First-principles data

crystal; symmetry; theory; remark; result
ScZr₃F₁₅; R3̄c, No. 167; r2SCAN meta-GGA; -; "electron density of states mass 8.1 m_e; effective density of conduction states at 300 K 5.8e+20 per cm³; distance to the next conduction band 0.01 eV; hole mass 18 m_e; hole density of states mass 23 m_e; effective density of valence states at 300 K 2.8e+21 per cm³"
CmSCl; P2₁/c, No. 14; r2SCAN+rVV10; -; net moment 0.00 μB per formula unit
Ti₃Co₂Pd; P4/mmm, No. 123; r2SCAN+SOC; -; "orbital moments (spins along c, Co) 0.040 μB; orbital moments (spins along a, Co) 0.039 μB"
NiCr2Te2; Ibam; HSE06 hybrid DFT; -; theoretical least direct gap 0.37 eV
IrPdSn4; P4/mmm; r2SCAN meta-GGA; -; resistivity times mean free path along worst axis 19.8 ×10⁻¹⁶ Ω m²
La₅Pt; Cm, No. 8; r2SCAN meta-GGA; -; "plasma frequency 2.09 eV; rms Fermi velocity 2.58 ×10⁵ m/s; resistivity times mean free path 31.3 ×10⁻¹⁶ Ω m²; lowest plasma frequency 1.48 eV; highest plasma frequency 2.41 eV; resistivity times mean free path along best axis 24.5 ×10⁻¹⁶ Ω m²"
Ce2Pd3Ge5; Ibam; r2SCAN meta-GGA; -; "electrons per atom (filled shells, Ge 4s) 1.4; band centre from the Fermi level (filled shells, Ge 4s) -8.90 eV; electrons per atom (filled shells, Ge 4p) 2.7; band centre from the Fermi level (filled shells, Ge 4p) -3.46 eV"
Hf3Mo2Au; P4/mmm; r2SCAN meta-GGA; -; "reflectance (450 nm) 44 %; reflectance (550 nm) 43 %; reflectance (633 nm) 53 %; reflectance (650 nm) 54 %"
TiIrP; Pnma, No. 62; r2SCAN meta-GGA; -; "permittivity at 633 nm (ε1) 9.6; permittivity at 633 nm (ε2) 25"
CaLaAu₂; Fm3̄m, No. 225; r2SCAN meta-GGA; -; bulk modulus 67 GPa
CoTa₄Te₄; Pbam, No. 55; r2SCAN+rVV10; -; formation energy -0.41 eV/atom
C₈H₄Cl₂S₈; C2/m, No. 12; r2SCAN+rVV10; -; "width of hyperbolic range 0.21 eV; mean interband ε2 from 800 to 2500 nm 4.8"
Mg₁₇AgAl₁₁; Cm, No. 8; r2SCAN meta-GGA; -; volume 19.6 Å³/atom
NaTl2PS4; I-42m; r2SCAN+rVV10 shifted to the HSE06 gap; -; "refractive index at long wavelengths 2.52; electronic permittivity 6.33; refractive index at 589 nm 2.77; birefringence at long wavelengths 0.061; birefringence at 589 nm 0.087; onset of direct absorption at 1 per μm 2.36 eV"
PbErCuSe₃; Pnma, No. 62; r2SCAN shifted to the HSE06 gap; 4f levels left out; "theoretical onset above band gap 0.20 eV; onset of direct absorption at 10 per μm 2.69 eV; direct absorption at 589 nm 0.00 per μm; efficiency of an ideal solar cell 0.5 μm thick by direct absorption 16.1 %"
Sr₂MgBi₂; Cmc2₁, No. 36; r2SCAN+rVV10; -; volume 35.2 Å³/atom